| crystal | case | functional | remark | ¹¹⁵In quadrupolar coupling constant C_Q [MHz] | quadrupole asymmetry parameter η |
|---|---|---|---|---|---|
| amorphous InGaZnO<sub>4</sub> generated with a cooling rate of 270 K/ps | In atom (with a share of the trapped electrons; neighbours O at 2.07, 2.09 and 2.26 Å; nearest metal Ga at 2.63 Å; 3.97 Å from the defect) at interstitial H (charge -1; as a hydroxyl; nearest metals Ga at 2.2 Å, Ga at 2.3 Å, Ga at 2.6 Å, Zn at 2.7 Å and Ga at 2.8 Å) | LAK on r2SCAN geometries | such values missed their lab check, which had only other elements; a learned potential made the glass; metals trap two of the electrons, and in HSE06 such forms are almost never as stable as charge +1; includes a lasting rearrangement of the glass; the sign means little, as η is near 1 | 417 | 0.95 |